Simulation summary

r²SCAN run on AlN [P6_3mc, hexagonal], ordered Be-for-Al substitution (1 per 8 Al sites), wurtzite phase, neutral Al7BeN8 cell with P3m1 symmetry, under uniaxial tensile stress in the [0001] direction finished: minimum Be–N distance at maximum stress among atoms that are neighbors in the unstrained crystal = 1.84 Å, maximum Be–N bond length at peak stress (bonds as defined in the unstrained crystal) = 2.06 Å, minimum Al–N distance at maximum stress among atoms that are neighbors in the unstrained crystal = 1.88 Å, maximum Al–N bond length at peak stress (bonds as defined in the unstrained crystal) = 2.01 Å
r²SCAN with semicore states run on amorphous Ga2O3, Ga atom (bonded to 5 O at 1.85 to 2.24 Å), defect-free, quenched sample 4 (remark: such values missed their lab check; a learned potential made the glass) finished: ⁷¹Ga quadrupolar coupling constant C_Q = 15.6 MHz
PBEsol ΔSCF on r²SCAN geometries run on ordered Hf0.5Zr0.5O2 [Pc, monoclinic], C–F complex (C_O–F_O), polar orthorhombic phase, Hf and Zr in alternate (001) planes, charge -3, on the O site with 2 Hf at 2.12 to 2.24 Å and 2 Zr at 2.15 to 2.26 Å and the O site with 2 Hf at 2.04 to 2.13 Å and 1 Zr at 2.17 Å, atom: Hf with 5 O at 2.08 to 2.28 Å, 1 C at 2.11 Å and 1 F at 2.43 Å, 2.1 Å from the defect (remark: such values missed their lab check, which had only other elements; the frozen core may make Hf's shifts 10 to 20% too large) finished: Hf 4f core-electron binding energy shift (ΔCEBE) relative to the pristine lattice = -1.09 eV
PBE0-D3(BJ)//ωB97X-D3(BJ) run on gas-phase dissociative ionization e⁻ + Si(NMe2)3(OEt) → Si(NMe2)3⁺ + OEt + 2 e⁻ (remark: not checked against measurements; a structure keeps a stray imaginary mode) finished: thermodynamic threshold energy at 0 K = 9.84 eV
optB88-vdW//rev-vdW-DF2 run on CHCHC(a) → CCHC(a) + H(a) on the Al-terminated (110) face of Al3Ti (remark: the same calculation in rev-vdW-DF2 missed its lab check) finished: reaction barrier measured from the adsorbed reactant = 1.07 eV
HSE06 on r²SCAN geometries run on amorphous In-Ga-Zn oxide (In:Ga:Zn = 5:1:3), O atom (bonded to 2 In and 2 Zn; 2.28 Å from the defect) at an O vacancy (charge +2; the missing O was bonded to 1 In, 1 Ga and 2 Zn; nearest metals Zn at 2.0 Å, Zn at 2.3 Å, In at 2.6 Å, Ga at 2.9 Å and Ga at 3.2 Å) (remark: such values missed their lab check; a learned potential made the glass; includes a lasting rearrangement of the glass) finished: ¹⁷O quadrupole coupling constant (C_Q) = -1.65 MHz
transition-state theory on optB88-vdW//r²SCAN+rVV10 run on Si(100)-(2×1), with one H on each dimer atom, carrying the product of Si-H* + RuCpEt(CO)2 → Si-RuEt(CO)2* + CpH, reaction RuEt(CO)2* + H2 → RuH(CO)2* + C2H6 (with further changes of bonds), in-plane cell area 1.18 nm², pressure of the gas 10 Pa (remark: not checked against measurements; a lower path may exist; includes a rearrangement of the surface; other bonds change too) finished: log10 of the net rate per site in s⁻¹ at 150 °C, ignoring competing reactions = 0.4, log10 of the net rate per site in s⁻¹ at 250 °C, ignoring competing reactions = 0.9, log10 of the net rate per site in s⁻¹ at 350 °C, ignoring competing reactions = 1.2, log10 of the net rate per site in s⁻¹ at 450 °C, ignoring competing reactions = 1.4
rev-vdW-DF2//r²SCAN+rVV10 run on a-Si3N4 with 4.3 NH2/nm² and 4.3 NH/nm², reaction N-H* + HfCl4 → N-HfCl3* + HCl at a full inhibitor layer of CF3COOH (bound by CF3COOH + NH2* → C2O2F3* + NH3; 3.4 per nm²), surface cell area 1.16 nm² (remark: not checked against measurements; from a constrained structure, not a true saddle; its edge-sharing tetrahedra may be unusually reactive; one patch of a glass that a learned potential made; the slab has a lower form) finished: apparent activation energy relative to the separated reactants = 0.64 eV, Ea from the adsorbed state = 1.32 eV, change in transition-state energy due to the inhibitor (inhibited − uninhibited, most favorable site on each) = 1.71 eV
r²SCAN+rVV10 run on HfO2 in space group Pca2₁ (No. 29), (111) layer strained biaxially by +2%, no domain walls, long axis as 1 and polarization direction as 3, fluorite taken as the nonpolar reference (remark: not checked against measurements) finished: piezoelectric stress coefficient e33 = -1.41 C/m2, piezoelectric stress coefficient e31 = -2.45 C/m2, piezoelectric stress coefficient e32 = -1.63 C/m2, piezoelectric stress coefficient e15 = -0.43 C/m2, piezoelectric stress coefficient e24 = 0.63 C/m2
r²SCAN+rVV10 run on Ta(NtBu)(NEt2)3 adsorbed on a free sheet of graphene, adsorbed without dissociation, 0.68/nm² finished: deformation energy of the surface = 0.01 eV, E_def(adsorbate) = 0.04 eV, interaction term of the adsorption energy, with adsorbate and surface in their deformed geometries = -0.98 eV, E_ads,nl (nonlocal dispersion part of the adsorption energy) = -0.75 eV
rev-vdW-DF2 run on RuO(tmm) adsorbed on Ru(10-11), tmm: trimethylenemethane finished: adsorbate net charge from Bader charge analysis = -1.00 e, work function change upon adsorption at one adsorbate per 0.93 nm² = -0.75 eV, highest unscaled harmonic adsorbate frequency ω_max = 3016 cm-1
GGA-PBEsol run on Pt [Fm-3m, cubic], freestanding NW (wire axis ∥ [111], D = 0.73 nm), 19-atom repeat unit, axial transport at 300 K (remark: not checked against measurements) finished: ballistic conductance for a Fermi level shift of -0.2 eV = 4.30 G₀, ballistic conductance for a Fermi level shift of -0.1 eV = 5.10 G₀, ballistic conductance for a Fermi level shift of +0.1 eV = 5.02 G₀, ballistic conductance for a Fermi level shift of +0.2 eV = 4.52 G₀